Computed values

compound	space group	system	theory	ZPL energy for hole capture by the 0 charge state [eV]	d_FC (hole capture, initial charge state 0) [eV]	mean phonon energy of the q → q + 1 hole-capture transition with q = 0 [meV]	classical barrier for nonradiative hole capture in charge state 0 [eV]	emission peak energy for radiative hole capture in charge state 0 [eV]	emission linewidth at 300 K for hole capture by the 0 charge state [eV]
LiCuO	I4/mmm	Zn on Cu's site	r²SCAN with HSE06 band edges	1.59	0.66	33	0.32	0.93	0.46